[MS-PBEl] trigonal SrLaPt2P2 (P-3m1, no. 164), +1% biaxial strain in the (0001) plane: volume per atom = 22.0 Å³ per atom
[r2SCAN] tetragonal Mn2Ru3Pt2Ni3 (P4/mmm, no. 123) (remark: doubtful): formation enthalpy = -0.06 eV atom⁻¹
[PET-MAD-S 1.6 (machine-learned potential)] monoclinic K3AsP2 (C2/c, no. 15), +1.6% uniaxial strain along [100], other dimensions held: elastic strain energy = 0.766 meV atom⁻¹, σ (uniaxial, tension positive) = 0.449 GPa
[N12-SX] rhombohedral Sc5CuSe6S2 (R3m, no. 160), -0.5% biaxial strain in the (0001) plane: calculated band-gap energy = 1.87 eV